DFT results

At the DFT (PBEsol) level, neutral Si on the Ge site in ordered Si₀.₅Ge₀.₅ [R3̄m, no. 166] (calculated in a cell of 64 atoms) shows an average outward breathing displacement of the defect's nearest neighbours of -0.037 angstrom and a maximum host-atom displacement of 0.038 angstrom.

At the DFT (PBE) level, the (110) surface of HfTiSi4 [F222] (8.5 Å film) shows an average nearest-neighbour interatomic distance of 2.539 angstrom, a slab thickness between the outermost nuclei of 7.723 angstrom and a smallest interatomic separation of 2.451 angstrom.

At the MACE-MPA-0 (machine-learned potential) level, C1 Hf1 N2 Nb2 [P3̄m1, no. 164] shows a C44 of 151.5 GPa.

At the DFT (LDA) level, a (112̄0)-oriented slab of C2 W1 Zr1 (film thickness ~9 Å, plane indexed on the ordered lattice, Mo replacing the outermost W atoms) shows a work function φ of 3.58 eV.

At the DFT (PBEsol) level, Co2 Fe1 Ni3 (100) [C2/m, no. 12] (thickness t = 8.0 Å) shows a density of states within about 0.2 eV of the Fermi energy of 1.142 states/eV per atom, a spin polarization ratio near the Fermi energy of -72.86 % and a maximum spin magnetic moment on a single atom of 2.829 μB.

At the DFT (PBE) level, Au1 Pd1 Zn2 (110) [Fm3̄m, no. 225] (thickness t = 4.4 Å) (remark: doubtful) shows a density of states within about 0.2 eV of the Fermi energy of 0.329 states/eV per atom.

According to PBE+D3(BJ), a neutral missing Ge atom in Ge1 Hf1 Te4 [Cmc2₁, no. 36] (calculated in a cell of 36 atoms) has an average outward breathing displacement of the defect's nearest neighbours of -0.098 angstrom and a maximum host-atom displacement of 0.202 angstrom.

At the vdW-DF-C09 level, Zr substituting for Nb (8-fold site) in Nb2W2Mo [Cm] (25% Zr) shows a density of states within about 0.4 eV of the Fermi energy of 0.701 states/eV per atom.